Calculated properties

compound  space group  case  theory  remark  result
Mg2TaN3  C2/m  Mo substituting for Ta, 1 in 6  HSE  doubtful  computed widest gap in the density of states around E$_{F}$ 0.873 eV
In$_{5}$Al$_{2}$As$_{7}$  I$\bar{4}$m2  titanium at the indium position (site 3 of 3), 1 of 10 replaced  r²SCAN+D3(BJ)  doubtful: it includes the strain energy of another functional's geometry  substitution energy E$_{sub}$ 0.29 eV
UIrSi$_{3}$  I4mm  -  r²SCAN  -  mean density of states in a window of roughly ±0.4 eV centred on E$_{F}$ 0.612 states/eV per atom; electron spin polarization in an energy window around E$_{F}$ 53.96 %; largest local magnetic moment (spin contribution) 2.475 μ_B
MgCuVO$_{4}$  Cmcm  zirconium at the vanadium position, 1 of 4 replaced  N12  -  computed widest gap in the density of states around E$_{F}$ 1.311 eV; computed HOMO-LUMO energy gap ΔE$_{HL}$ 0.000 eV
InAl$_{4}$P$_{4}$As  Imm2  neutral phosphorus vacancy (site 2 of 4), 30-atom supercell  r²SCAN+D3(BJ)  doubtful  computed HOMO-LUMO energy gap ΔE$_{HL}$ 0.312 eV
NbVO$_{5}$  Pnma  zirconium at the niobium position, 1 of 4 replaced  GGA-PBEsol  doubtful  total spin magnetic moment of the cell 0.081 μ_B; largest local magnetic moment (spin contribution) 0.025 μ_B
VHfTaO$_{6}$  P4$_{2}$nm  (100) surface plane, thickness t = 9.5 Å  HSE  -  mean nearest-neighbor separation 1.927 Å; vertical distance between the film's topmost and bottommost nuclei 9.174 Å; minimum nearest-neighbour distance 1.827 Å
Pt3Ni  -  (100) film, about 8 Å thick, with W for the outermost Ni  GGA-PBEsol  -  computed energy band gap 0.00 eV
Cd$_{3}$HgZn$_{2}$Se$_{6}$  Cm  neutral cadmium vacancy (site 2 of 3), 36-atom supercell  mBEEF  doubtful: the moment doesn't fit the electron count, so bands are partly filled on this k-mesh  total spin magnetic moment of the cell 0.993 μ_B; largest local magnetic moment (spin contribution) 0.168 μ_B
AgHS  Aem2  sheet, 2 layers  HISS  -  electron band mass 0.43 m0
monoclinic TlAsSe3(100) surface  P21, #4  19.1 Å film  BEEF-vdW  -  E$_{vac}$ − E$_{VBM}$ 4.92 eV
Pt$_{3}$PdSe$_{8}$  R$\bar{3}$m  2D form, 1 ML  r²SCAN+D3(BJ)  -  mean nearest-neighbor separation 2.505 Å; thickness t measured between outermost atomic centres 2.657 Å; lattice parameter a 7.365 Å
SrNiAl$_{2}$  R3m  -  PET-OMat-S (machine-learned potential)  -  Voigt–Reuss–Hill shear modulus 30.13 GPa; Young's modulus (Voigt–Reuss–Hill average) 76.37 GPa; elastic stiffness c11 135.1 GPa; elastic stiffness c12 40.74 GPa; elastic stiffness c13 23.17 GPa; elastic stiffness c33 74.43 GPa
Ta$_{3}$Mo  Fm$\bar{3}$m  -  HSE  -  mean density of states in a window of roughly ±0.2 eV centred on E$_{F}$ 0.885 states/eV per atom; average Fermi velocity 7.106 10⁵ m/s
Ag2ZnGeSe3Te  Amm2  -  r²SCAN  -  formation enthalpy -0.28 eV atom⁻¹
RuRhPtAl$_{3}$  Amm2  (010) surface plane, thickness t = 8.3 Å  GGA-PBEsol  -  mean density of states in a window of roughly ±0.2 eV centred on E$_{F}$ 0.453 states/eV per atom
SrPdP  P$\bar{6}$m2  (11$\bar{2}$0) surface plane, thickness t = 8.2 Å  LDA  doubtful: it includes the strain energy of another functional's geometry  surface energy 1.25 J/m^2
SrCaSi  F-43m  (110) surface, 7.8 Å film  HSE  -  computed energy band gap 0.39 eV
Co$_{4}$CuAg$_{5}$Al$_{4}$  P$\bar{1}$  -  EAM (force field)  -  Voigt–Reuss–Hill shear modulus 42.28 GPa; Young's modulus (Voigt–Reuss–Hill average) 114.4 GPa; highest Γ-point phonon frequency of the simulation cell 314.5 1/cm; polycrystalline Poisson's ratio ν (Hill average) 0.353; speed of sound (longitudinal, polycrystalline) 4.973 km s⁻¹; speed of sound (shear waves, polycrystal) 2.373 km s⁻¹
Cd$_{3}$ZnS$_{3}$Se  Cm  (010) surface plane, thickness t = 10.2 Å  optB88-vdW  -  computed energy band gap 1.66 eV
AuAg6In2  C2/m  -  r²SCAN  -  formation enthalpy -0.08 eV atom⁻¹
Zr$_{2}$CrN$_{3}$  Immm  (010) surface plane, thickness t = 9.0 Å  optPBE-vdW  -  magnetic moment per atom 0.42 μB per atom
AgCu$_{2}$Al  P4mm  (110) surface plane, thickness t = 10.9 Å  LDA  -  WF 4.92 eV
Rh5Sn  C2/m  (010) surface, 5.8 Å film  r²SCAN  -  surface energy 2.13 J/m^2